First-principles data

Formula; Space group; Case; Method; Deformation potential E_def of the valence band [eV]
CsSnSb; P3m1; temperature: 600, bands: hse06, carriers: holes, doping: 19; strained cells' levels (r²SCAN, without spin-orbit coupling); 0.8
Ba₄In₂Te₂Se₅; P4/mbm; -; strained cells' levels (r²SCAN, without spin-orbit coupling); 0.5
BiSbTe3; R3m; temperature: 600, bands: hse06, carriers: holes, doping: 19; strained cells' levels (r²SCAN, without spin-orbit coupling); 4.6
Al₂BiAs; I-42d; -; strained cells' levels (r²SCAN, without spin-orbit coupling); 1.8
CsGaP₂; P2₁2₁2₁; -; strained cells' levels (r²SCAN, without spin-orbit coupling); 1.7
chalcopyrite BeSiN₂; -; temperature: 300, bands: hse06, carriers: holes, doping: 19; strained cells' levels (r²SCAN, without spin-orbit coupling); 2.1
ordered Sn₀.₅Ge₀.₅Te; Pmc2₁; -; strained cells' levels (r²SCAN, without spin-orbit coupling); 1.9
Cs₂PtIr₂Te₆; P-31m; temperature: 300, bands: hse06, carriers: holes, doping: 19; strained cells' levels (r²SCAN, without spin-orbit coupling); 2.8
MgCd2Sb6; I4122; temperature: 600, bands: hse06, carriers: holes, doping: 19; strained cells' levels (r²SCAN, without spin-orbit coupling); 0.8
GaTe; P-3m1; temperature: 600, bands: hse06, carriers: holes, doping: 19; strained cells' levels (r²SCAN, without spin-orbit coupling); 2.8
AgCuWTe₄; I222; temperature: 600, bands: hse06, carriers: holes, doping: 19; strained cells' levels (r²SCAN, without spin-orbit coupling); 1.9
Ag2CdGeS4; I-42m; temperature: 900, bands: hse06, carriers: holes, doping: 19; strained cells' levels (r²SCAN, without spin-orbit coupling); 2.5
AgCu2PSe4; I-42m; temperature: 600, bands: hse06, carriers: holes, doping: 19; strained cells' levels (r²SCAN, without spin-orbit coupling); 2.6
Cu3BO3; R-3c; temperature: 600, bands: hse06, carriers: holes, doping: 19; strained cells' levels (r²SCAN, without spin-orbit coupling); 3.8
Au4SiSe4; I-42m; temperature: 900, bands: hse06, carriers: holes, doping: 19; strained cells' levels (r²SCAN, without spin-orbit coupling); 1.6
YAgTe2; R3m; temperature: 900, bands: hse06, carriers: holes, doping: 19; strained cells' levels (r²SCAN, without spin-orbit coupling); 2.0
CsCu₂VTe₄; C2; temperature: 600, bands: hse06, carriers: holes, doping: 19; strained cells' levels (r²SCAN, without spin-orbit coupling); 0.6
ordered Hg₀.₅Cd₀.₂₅Zn₀.₂₅Te; I-42m; temperature: 600, bands: hse06, carriers: holes, doping: 19; strained cells' levels (r²SCAN, without spin-orbit coupling); 2.7
PbSb₂Te₄; R-3m; temperature: 600, bands: hse06, carriers: holes, doping: 19; strained cells' levels (r²SCAN, without spin-orbit coupling); 5.5
BaCdPbP₂; R-3m; temperature: 600, bands: hse06, carriers: holes, doping: 19; strained cells' levels (r²SCAN, without spin-orbit coupling); 0.5
Ge2SeS; R3m; temperature: 600, bands: hse06, carriers: holes, doping: 19; strained cells' levels (r²SCAN, without spin-orbit coupling); 4.9
ordered RbGa₀.₅Al₀.₅Sn₂; P2₁; temperature: 900, bands: hse06, carriers: holes, doping: 19; strained cells' levels (r²SCAN, without spin-orbit coupling); 2.0
SiC; R-3m; temperature: 900, bands: hse06, carriers: holes, doping: 19; strained cells' levels (r²SCAN, without spin-orbit coupling); 4.0
Zr₇I₆Br₈; R3; temperature: 900, bands: hse06, carriers: holes, doping: 19; strained cells' levels (r²SCAN, without spin-orbit coupling); 0.6